DFT results

aqueous-phase peroxyacetic acid oxidation of the Ge-H bond in a GeH(SiH3)(OH)-H cluster representing SiGe, extra explicit H2O: 3, etchant: 1 mol/L, mechanism: one-step oxidation by r²SCAN-D4/SMD//B3LYP-D4 (remark: this method missed its lab check; the change with temperature is unreliable; B3LYP-D4 and ωB97M-V disagree, so the saddle may be misplaced; ωB97M-V's barriers for Ge and SiGe are far above those from measured etch rates) => log10 of the per-bond transition state theory rate in s⁻¹ at 80 °C in 1 M etchant 3.1
Al(CH3CH(CH2)CH3)Br* → Al(CH3CH(CH2)CH3)* + Br* on the Al/Sc-terminated Al3Sc(111) surface by rev-vdW-DF2 (remark: this method missed its lab check) => activation barrier relative to the adsorbed reactant 0.11 eV
Rh(CH2CHCH2)2* -> Rh(CH2CHCH2)(CH2CHCH)* + H* on RhSi(011) with the MnP structure, Si-terminated, in the b < a < c setting by harmonic transition-state theory on RPBE//rev-vdW-DF2 => log10 of the forward rate coefficient in s⁻¹ at 200 °C 4.6, log10 of the forward rate coefficient in s⁻¹ at 300 °C 6.1, log10 of the forward rate coefficient in s⁻¹ at 400 °C 7.1, log₁₀(k_−1/s⁻¹), reverse step, per site with θ = 1 for each reacting adsorbate, T = 300 °C 5.4
Y,Ge-codoped polar orthorhombic (Pca2_1) Hf0.5Zr0.5O2 with Y on 12.5% and Ge on 6.25% of the cation sites and compensating vacancies on 3.12% of the O sites, zero pressure, one Hf13Zr13Y4Ge2O62 SQS by hybrid DFT (HSE06) (remark: not checked against measurements) => direction-averaged optical permittivity 4.35
a single Mn adatom on bare AlN(10-10), unreacted with the surface by rev-vdW-DF2 (remark: the same calculation in r2SCAN+rVV10 missed its lab check) => energy released on adsorbing a free atom from vacuum (positive if exothermic) 2.10 eV
the gas-phase ligand exchange Al(CH3CH(CH3)O)(CH3)2 + Si2H6 → AlH(CH3)2 + CH3CH(CH3)OSiH2SiH3 by transition-state theory with Eckart tunneling on PBE0-D3(BJ)//ωB97X-D3(BJ) (remark: not checked against measurements; overstated, as the saddle lies below the reactants) => log10 k_HPL at 100 °C (k in cm³/molecule/s) -18.0, log10 k_HPL at 200 °C (k in cm³/molecule/s) -16.3, log10 k_HPL at 300 °C (k in cm³/molecule/s) -15.8, log10 k_HPL at 400 °C (k in cm³/molecule/s) -15.7
4H-carborundum, Mo_C center, Wyckoff 2b site, 4-fold coordinated by Si, mean neighbour distance 1.88 Å by hybrid DFT (HSE06) => minimum Mo–Si interatomic distance in charge state 0 2.19 Å, magnitude of the Mo displacement from its lattice site for defect charge 0 1.10 Å, minimum Mo–Si interatomic distance in charge state -1 2.23 Å, magnitude of the Mo displacement from its lattice site for defect charge -1 1.11 Å
breakup of the free Mo(CO)2(PF3)⁻ ion into separated Mo(CO)2 and PF3⁻ fragments by ωB97M-V//ωB97X-D3(BJ) (remark: not checked against measurements; a ground state's spin is unsure) => D(0 K) 3.95 eV
B–O bond cleavage in B(OH)F-OSi(OH)3 (a borosilicate glass cluster model) by HF2⁻ in aqueous solution, associative attack at 1 molar etchant, with 3 more water molecules included explicitly by PBE0-D3(BJ)/SMD//B3LYP-D4 (remark: this method missed its lab check; the change with temperature is unreliable) => log10 of the per-bond transition state theory rate in s⁻¹ at 80 °C in 1 M etchant 4.1
gaseous Cu2(iPr-amd)2 in the saturated vapor over solid Cu2(iPr-amd)2, molecular crystal, space group C2/c, 4 formula units per primitive cell by r²SCAN+rVV10//rev-vdW-DF2 (remark: the same calculation in rev-vdW-DF2 missed its lab check on differences between like compounds; melting and decomposition are ignored; a very soft mode may overstate the entropy and pressure) => amount fraction at the temperature at which the equilibrium vapour pressure is 1 Torr 1
H-covered Si(001)-(2×1) with rebonded SB step edges, apart from the reacting sites, reaction SiH3Cl(g) → SiH2Cl* + H* (dissociative adsorption) at two neighbouring rebonded atoms at a step's foot (bare Si and bare Si), 4.73 nm² slab cell by RPBE//r²SCAN+rVV10 (remark: not checked against measurements) => precursor-state adsorption energy before reaction (negative = bound) 0.10 eV, E_rxn (product vs. separated reactants) -2.03 eV
one Re atom on free-standing pristine monolayer GaS, at the transition state for passing through by r²SCAN+rVV10 (remark: the highest hop lies on one face, not in the crossing) => perpendicular distance from the mid-plane of the sheet 3.99 Å, QB(Re) 0.32 e, Hirshfeld magnetic moment of Re 4.38 μB, total spin moment M_tot 5 μB, distance of closest approach between Re and S atoms 2.53 Å, distance of closest approach between Re and Ga atoms 2.83 Å
amorphous InGaZnO4 with 6.9×10¹⁴ OH/cm², reaction O-H* + O-Zr(NEtMe)3* → (O)2Zr(NEtMe)2* + HNEtMe (later ligand exchange; following O-H* + Zr(NEtMe)4 → O-Zr(NEtMe)3* + HNEtMe; the grafted Zr is bonded to one O and one OH of the surface), 1.16 nm² slab cell by rev-vdW-DF2//r²SCAN+rVV10 (remark: r2SCAN+rVV10 missed its lab check on barriers; a higher saddle may lie on the way; may be largely strain; one patch of a glass that a learned potential made; other bonds change too; the saddle covers only a later part of the step; the saddle may be that of another motion) => Ea,rev (from adsorbed products) 0.78 eV, energetic span of the reaction path, desorption included (largest rise from any state to a later one) 0.88 eV
gas-phase reaction GeEt4 + H2S → GeEt3(SH) + C2H6 by CCSD(T)//PBE0-D3(BJ) (remark: not checked against measurements; the barrier from the reactants' complex may be much higher) => apparent enthalpy barrier of the single step at 298 K, relative to infinitely separated reactants 199.4 kJ mol⁻¹
gaseous PtI4, name: platinum tetraiodide by binary-encounter-Bethe (BEB) theory on Hartree-Fock orbitals with an ωB97M-V threshold (remark: not checked against measurements; its ionization threshold is unsure; Hartree-Fock's electronic state may differ from DFT's) => peak total electron-impact ionisation cross-section 24.9 Å², electron energy at the ionization cross section maximum 58 eV
single Mo atom on S-deficient freestanding monolayer 1H-MoS2, one S atom removed from the top surface, adatom arriving from the upper side, at its relaxed position by r²SCAN+rVV10 => QB(Mo) 0.60 e, Hirshfeld magnetic moment of Mo 2.02 μB, total spin moment M_tot 2 μB, nearest-neighbor Mo-Mo distance 2.55 Å
gaseous TiMeF3, name: trifluoro(methyl)titanium by binary-encounter-Bethe (BEB) theory on Hartree-Fock orbitals with an ωB97M-V threshold (remark: not checked against measurements; Hartree-Fock's electronic state may differ from DFT's) => ionization rate constant Kiz for Maxwellian electrons at Te = 2 eV 5.1e-17 m³/s, ionization rate constant Kiz for Maxwellian electrons at Te = 3 eV 5.8e-16 m³/s, ionization rate constant Kiz for Maxwellian electrons at Te = 5 eV 5.3e-15 m³/s, ionization rate constant Kiz for Maxwellian electrons at Te = 10 eV 3.8e-14 m³/s
loss of one Si atom from adsorbed SiOH to the Ru(10-15) surface, leaving OH* and Si* by optB88-vdW//rev-vdW-DF2 (remark: not checked against measurements) => reaction energy for separately adsorbed reactants and products -0.01 eV
the gas-phase abstraction MoO2F2 + H → MoO2F + HF by ωB97M-V//ωB97X-D3(BJ) (remark: this method missed its lab check on activation energies) => 298 K activation enthalpy for the doublet channel measured from the separated-reactant asymptote 55.3 kJ mol⁻¹
amorphous In-Zn oxide (In:Zn = 2:1), O atom (bonded to 4 In at 2.16 to 2.37 Å), defect-free, quenched sample 2 by r²SCAN with semicore states (remark: such values missed their lab check; a learned potential made the glass) => C_Q (e²qQ/h) of ¹⁷O -2.54 MHz
scission of surface-bound CH3N(CH2)CH2CHN(CH2)CH3 into surface-bound CH3NCH2CHN(CH2)CH3 and CH2 on the Co/Si termination of CoSi(100) by harmonic transition-state theory on rev-vdW-DF2 (remark: this method missed its lab check on barriers) => log10 of the forward rate coefficient in s⁻¹ at 200 °C 2.5, log10 of the forward rate coefficient in s⁻¹ at 300 °C 4.4, log10 of the forward rate coefficient in s⁻¹ at 400 °C 5.8, log₁₀(k_−1/s⁻¹), reverse step, per site with θ = 1 for each reacting adsorbate, T = 300 °C 1.7
OH-covered SiO2 (101) surface (α-cristobalite model) with 4.9 (Si-O)3Si-OH groups per nm², etch step (*CH2)2(*O)SiF + CH3F(g) → (*CH2)(*O)SiF2 + *CH2(CH3) (CH3F breaking the Si-C back bond; CH2 in place of two of the site's O neighbours), lateral cell area of 1.63 nm² by transition-state theory on r²SCAN+rVV10 (remark: this method missed its lab check on barriers) => log10 of the gas-surface reaction rate per open site in s⁻¹ at 1 Torr and 25 °C, gas phase as the initial state -48.5, log10 of the gas-surface reaction rate per open site in s⁻¹ at 1 Torr and 250 °C, gas phase as the initial state -26.9, log10 of the gas-surface reaction rate per open site in s⁻¹ at 1 Torr and 600 °C, gas phase as the initial state -15.2, log10 of the surface reaction rate constant in s⁻¹ at 25 °C, from the adsorbed state -45.2, log10 of the surface reaction rate constant in s⁻¹ at 250 °C, from the adsorbed state -20.9, log10 of the surface reaction rate constant in s⁻¹ at 600 °C, from the adsorbed state -7.9
clean Si(001)-(2×1) with one P atom in the nearest equivalent top-layer site not bonded to the reaction site, reaction SiH2Cl2(g) → SiHCl2* + H* (dissociative adsorption) at the two atoms of one dimer (bare Si and bare Si), 2.36 nm² slab cell by transition-state theory on RPBE//r²SCAN+rVV10 (remark: r2SCAN+rVV10 missed its lab check on barriers) => common logarithm of the barrier-crossing frequency per free site, in s⁻¹, from the gas at 1 Torr and 400 °C -2.2, common logarithm of the barrier-crossing frequency per free site, in s⁻¹, from the gas at 1 Torr and 600 °C -1.3, common logarithm of the barrier-crossing frequency per free site, in s⁻¹, from the gas at 1 Torr and 800 °C -0.8, common logarithm of the barrier-crossing frequency per free site, in s⁻¹, from the gas at 1 Torr and 1000 °C -0.4
thermal atomic layer deposition of Rh on Rh(111) using RhH(CO)4, O2 and H2, pulsed in that order, doses: 10 Pa for 2 s then 100 Pa for 10 s then 100 Pa for 10 s, with 5 s purges by a mean-field microkinetic model on optB88-vdW//rev-vdW-DF2 (worse than guessing on published processes) (remark: this model missed its lab check; the model has no sink for the precursor's carbon, so any that stays limits growth; no sign that the precursor is stable) => ALD process window, max. temperature (50–400 °C scanned) 50 °C